{"formula": "CaNiN", "sg": "P4/mmm", "xc": "mTASK", "electronic DOS in a window of about ±0.2 eV centered on the Fermi energy [states/eV per atom]": 0.433, "average electron speed at the Fermi level [10⁵ m/s]": 5.321}